{"compound": "SnAs2Se2Te2", "space_group": "I-4m2", "method": "r²SCAN", "density [g/cm³]": 5.989, "mean distance to the nearest neighbour [Å]": 2.795, "lattice constant a [Å]": 5.835, "lattice constant c [Å]": 11.10, "mean distance from the As site to its 6 nearest neighbours [Å]": 2.874}
{"compound": "Hg2Zn4SeTe5", "space_group": "#156", "method": "PBEsol", "density [g/cm³]": 6.581, "mean distance to the nearest neighbour [Å]": 2.626, "lattice constant a [Å]": 4.335, "mean distance from the Hg site to its 4 nearest neighbours [Å]": 2.768}
{"compound": "VCrMoMn", "space_group": "P42/mmc", "method": "PBEsol", "density [g/cm³]": 8.470, "mean distance to the nearest neighbour [Å]": 2.528, "lattice constant a [Å]": 4.130, "lattice constant c [Å]": 5.836, "mean distance from the Cr site to its 8 nearest neighbours [Å]": 2.528}
{"compound": "Pb2ScBiSn2O9", "space_group": "#65", "method": "r²SCAN", "density [g/cm³]": 8.576, "mean distance to the nearest neighbour [Å]": 2.151, "lattice constant a [Å]": 5.768, "lattice constant b [Å]": 17.25, "lattice constant c [Å]": 4.085, "mean distance from the Pb site to its 12 nearest neighbours [Å]": 2.916}
{"compound": "Li2SnF6 (lithium hexafluorostannate)", "space_group": "#150", "system": "-1% (10-10) biaxial strain", "method": "r²SCAN", "remark": "doubtful: the cell may not be fully relaxed", "density [g/cm³]": 4.082, "mean distance to the nearest neighbour [Å]": 1.953, "shortest distance from Sn to its first shell of neighbours [Å]": 1.967, "longest distance from Sn to its first shell of neighbours [Å]": 1.975, "strain normal to the (10-10) plane [%]": 0.765}
{"compound": "CrSn2O6", "space_group": "#136", "method": "r²SCAN", "density [g/cm³]": 6.321, "mean distance to the nearest neighbour [Å]": 1.951, "lattice constant a [Å]": 4.644, "lattice constant c [Å]": 9.391, "mean distance from the Cr site to its 6 nearest neighbours [Å]": 1.929}
{"compound": "Pt5Ge2Si3", "space_group": "#10", "system": "at a pressure of 4.5 GPa", "method": "r²SCAN", "density [g/cm³]": 12.53, "mean distance to the nearest neighbour [Å]": 2.516, "mean distance from the Pt site to its 12 nearest neighbours [Å]": 2.838}
{"compound": "Na2Li2TiS2O2", "space_group": "#12", "method": "HSE06", "density [g/cm³]": 2.729, "mean distance to the nearest neighbour [Å]": 2.121, "lattice constant a [Å]": 11.77, "lattice constant b [Å]": 3.245, "lattice constant c [Å]": 8.116, "β of the conventional cell [°]": 126.8}
{"compound": "cubic SnTiO3", "space_group": "#221", "system": "relaxed from Pmmm", "method": "PBEsol", "density [g/cm³]": 5.998, "mean distance to the nearest neighbour [Å]": 2.113, "lattice constant a [Å]": 3.902, "shortest distance from Sn to another atom [Å]": 2.759}
{"compound": "VPbO2", "space_group": "#166", "method": "r²SCAN", "density [g/cm³]": 8.296, "mean distance to the nearest neighbour [Å]": 2.155, "lattice constant a [Å]": 3.117, "lattice constant c [Å]": 20.71, "mean distance from the Pb site to its 2 nearest neighbours [Å]": 2.468}
{"compound": "Ba2MnN3", "space_group": "#2", "method": "PBEsol", "density [g/cm³]": 6.038, "mean distance to the nearest neighbour [Å]": 2.066, "lattice constant a [Å]": 5.868, "lattice constant b [Å]": 6.164, "lattice constant c [Å]": 6.930, "mean distance from the Ba site to its 7 nearest neighbours [Å]": 2.871}
{"compound": "BaMnSb2", "space_group": "#129", "method": "r²SCAN", "density [g/cm³]": 5.827, "mean distance to the nearest neighbour [Å]": 3.073, "lattice constant a [Å]": 4.476, "lattice constant c [Å]": 12.40, "mean distance from the Ba site to its 12 nearest neighbours [Å]": 3.759}